DFT results

Al1 C1 Ta3(023) slab [Cmcm, no. 63] | r2SCAN | surface energy per unit area: 2.87 J/m2
B1 La1 N2(10$\bar{1}$1) slab [R$\bar{3}$c, no. 167] | r2SCAN+rVV10 | surface energy per unit area: 1.44 J/m2
KPt4Cu [P-6m2], (20-21) surface | r2SCAN | surface energy per unit area: 1.32 J/m2
HfTa3 [Fm-3m], (210) surface | r2SCAN+rVV10 | surface energy per unit area: 2.68 J/m2